First-principles data

[DFT-LDA] MnCoGe (manganese cobalt germanide) [P6_3/mmc], (10-10) surface, t_film = 7.0 Å: E_vac − E_F = 4.87 eV